Calculated properties

Calculations on HfTa₃C₄ [Pm-3m] with r2SCAN yield a bulk elastic modulus of 316 GPa.
With r2SCAN+rVV10, we obtain for Fd-3m ScNi2(111) on P42/mnm SnO2(100), fit 3 a shortest nearest-neighbor distance across the interface of 1.90 angstrom and a dipole potential step across the interface of -2.03 eV.
With r2SCAN+rVV10, we obtain for Sn(100) [I4₁/amd] on Co(111) [Fm-3m] an ideal work of separation of 2.60 J/m², a shortest nearest-neighbor distance across the interface of 2.52 angstrom and a contact potential difference V_CPD of -1.03 eV.
With r2SCAN+rVV10, we obtain for SrTiO₃(100) [Pm-3m] on CaO(100) [Fm-3m] an ideal work of separation of 1.04 J/m², a shortest nearest-neighbor distance across the interface of 1.96 angstrom and a dipole potential step across the interface of 2.17 eV.
Calculations on Ta₂O₅(110) [C2/c] on PbTiO₃(100) [Pm-3m] with r2SCAN+rVV10 yield an ideal work of separation of 1.71 J/m², a shortest nearest-neighbor distance across the interface of 1.77 angstrom and a dipole potential step across the interface of 0.228 eV.
Calculations on BeAl₂O₄(101) [Pnma] on MoSe₂(0001) [P6₃/mmc] with r2SCAN+rVV10 yield an ideal work of separation of 0.426 J/m², a shortest nearest-neighbor distance across the interface of 2.40 angstrom and a dipole potential step across the interface of 0.206 eV.
With r2SCAN+rVV10, we obtain for InP(110) [F-43m] on AlGaAs₂(100) [P-4m2] [zincblende (110)] an ideal work of separation of 1.93 J/m², a shortest nearest-neighbor distance across the interface of 2.35 angstrom and a dipole potential step across the interface of -0.0644 eV.
With r2SCAN+rVV10, we obtain for RbCl(110) [Fm-3m] on CuInSe₂(110) [I-42d] an ideal work of separation of 0.365 J/m², a shortest nearest-neighbor distance across the interface of 2.56 angstrom and a dipole potential step across the interface of -1.88 eV.
With HSE06 + SOC, we obtain for Zn0.5Cd0.5Se0.8125Te0.1875/MgSe on InP(001) a conduction-band edge of MgSe above that of Zn₀.₅Cd₀.₅Se₀.₈₁₂₅Te₀.₁₈₇₅ of 0.834 eV, a valence-band edge of Zn₀.₅Cd₀.₅Se₀.₈₁₂₅Te₀.₁₈₇₅ above that of MgSe of 1.15 eV, a calculated band gap E_g of Zn₀.₅Cd₀.₅Se₀.₈₁₂₅Te₀.₁₈₇₅ of 1.54 eV and a calculated band gap E_g of MgSe of 3.52 eV.
Calculations on Ge₂As₂Te₅(0001) [P-3m1] on top of Ge(111) [Fd-3m] with r2SCAN+rVV10 with HSE06 band edges yield a valence-band edge of Ge₂As₂Te₅ above that of Ge of -0.242 eV and a conduction-band edge of Ge₂As₂Te₅ above that of Ge of -0.461 eV.
With r2SCAN+rVV10 with HSE06 band edges, we obtain for Fd-3m MgCu2(110) on P21/c SrBiO3(010) (remark: this method failed a lab check: a barrier's change between two metals on one substrate) a Schottky barrier height for electrons of -0.281 eV and a Schottky barrier height for holes of 1.37 eV.
With r2SCAN+rVV10, we obtain for BaZnO₂(01-12) [P3₁21] on AgAlO₂(10-10) [P6₃/mmc] an ideal work of separation of 1.14 J/m², a shortest nearest-neighbor distance across the interface of 1.85 angstrom and a dipole potential step across the interface of -1.31 eV.